DFT results

According to r2SCAN, substitutional Bi on the Si site in β-silicon nitride (net charge +1 e) has an avg. Bader charge (3 N sites, 3.3 Å from defect center) of -2.30 e and a net atomic charge from Bader analysis for one Si atom 3.8 Å from the center of the defect of 3.08 e.

At the r2SCAN on r2SCAN+rVV10 geometries level, an N atom (bonded to 2 C, and to Si of the surface) of intact adsorbed pyridine on α-cristobalite SiO2(101) with 4.9 F per nm² (coverage 0.61 per nm²) shows a Bader atomic charge q(N) in the electronic ground state of -1.40 e, a N Bader charge (core-hole state, incl. hole charge) of -1.23 e and a change in adsorbate Bader electron population from the ground state to the core-hole state (overestimates electron transfer) of 0.11.